CsInSb (C2/m, no. 12)
functional: r2SCAN+rVV10
energy separation between the two highest valence bands: 0.50 eV

ZnGaAsS (R3m, no. 160)
functional: DFT-r2SCAN
energy separation between the two highest valence bands: 0.00 eV

C12H20N12Na2NiO18 (P-1, no. 2)
functional: r2SCAN+rVV10
energy separation between the two highest valence bands: 0.20 eV

Ba2MgRe2N6 (R-3m, no. 166)
functional: DFT-r2SCAN
energy separation between the two highest valence bands: 0.28 eV